Calculated properties

crystal, symmetry, case, theory, remark, IP [eV], expt.
ReWTaS₆, -, "Cl_S (next to 1 Re and 2 W) in a sheet, 1 in 30", r2SCAN, doubtful, 5.25, -
MgBaF₄, "Cmcm, no. 63", "(010) facet, 14.4 Å film", LDA, -, 8.51, -
ReSeTe, -, 2D sheet, SCAN+rVV10, -, 5.05, -
Li₂RbSbBr₆, "R3̄, no. 148", "(101̄0) facet, 7.9 Å film", EV93, -, 5.97, -
WScN₃, "P2₁/m, no. 11", "(001) facet, 15.0 Å film", r2SCAN, -, 5.56, -
ordered W₀.₅Mo₀.₅SSe, -, 2D sheet, LDA, doubtful, 5.48, -
BaCaCdPAs, Cmc21, "(100) surface, 8.7 Å film", HSEsol, -, 4.04, -
TaO₂, "P2₁/c, no. 14", "(001) facet, 5.1 Å film", HSE06, -, 5.21, -
MoSeTe, "Pnnm, no. 58", "2D sheet, 2 layers", r2SCAN+D3(BJ), -, 5.07, -
Hg₂MgTe₃, "Cc, no. 9", "(010) facet, 20.6 Å film", PBEsol, -, 5.08, -
AgLi₂AsS₄, "I4̄2m, no. 121", "(100) facet, 11.1 Å film", HSE06, -, 6.67, -
Al₃B₂As₅, "R3m, no. 160", "(112̄0) facet, 7.5 Å film", r2SCAN, -, 5.39, -
AlSb, "P4₂/mnm, no. 136", "(001) facet, 10.9 Å film", r2SCAN+D3(BJ), -, 5.02, AlSb (phase not stated): ionisation energy 5.22 eV (photothreshold)
Ti3AgS6, R-3, "(11-20) surface, 5.8 Å film", HSE06, -, 5.05, -
AuNa₂Rb₃Sb₂, "R3̄m, no. 166", "(112̄0) facet, 11.5 Å film", HSE06, -, 2.88, -
KICl₂, "P6₃/mmc, no. 194", "(112̄0) facet, 12.5 Å film", r2SCAN, -, 6.03, -